{"compound": "GaInO4Zn", "space_group": "R3m, #160", "system": "Mn-for-Zn substitution, ordered model, charge +3, 2 unpaired electrons, no free-carrier scattering, 1e20 defects/cm³", "method": "HSE06 (partly with r2SCAN force constants) + T-matrix and Boltzmann transport", "remark": "the same calculation in r2SCAN missed its lab check on dopants that give free carriers; leaves out scattering by the defect's spin or reorientation; the real, disordered material conducts heat much less well", "mean inverse phonon lifetime at 0.5 THz from the defect mass difference alone [ns⁻¹]": 0.00013, "mean inverse phonon lifetime at 1 THz from the defect mass difference alone [ns⁻¹]": 0.0022, "mean inverse phonon lifetime at 1.5 THz from the defect mass difference alone [ns⁻¹]": 0.013, "mean inverse phonon lifetime at 2 THz from the defect mass difference alone [ns⁻¹]": 0.047, "mean inverse phonon lifetime at 3 THz from the defect mass difference alone [ns⁻¹]": 0.55, "mean inverse phonon lifetime at 4 THz from the defect mass difference alone [ns⁻¹]": 2.6}
{"compound": "4H-CSi", "system": "Cu-for-Si substitution, 4H polytype, hexagonal (h) Si site, charge -2, 1 unpaired electron, no free-carrier scattering, 1e20 defects/cm³", "method": "HSE06 (partly with r2SCAN force constants) + T-matrix and Boltzmann transport", "remark": "the same calculation in r2SCAN missed its lab check on dopants that give free carriers; leaves out scattering by the defect's spin or reorientation; rough, as its electronic state depends on the k-points", "mean inverse phonon lifetime at 2 THz from the defect mass difference alone [ns⁻¹]": 0.13, "mean inverse phonon lifetime at 3 THz from the defect mass difference alone [ns⁻¹]": 0.76, "mean inverse phonon lifetime at 4 THz from the defect mass difference alone [ns⁻¹]": 3.2, "mean inverse phonon lifetime at 6 THz from the defect mass difference alone [ns⁻¹]": 47, "mean inverse phonon lifetime at 8 THz from the defect mass difference alone [ns⁻¹]": 120, "mean inverse phonon lifetime at 12 THz from the defect mass difference alone [ns⁻¹]": 52}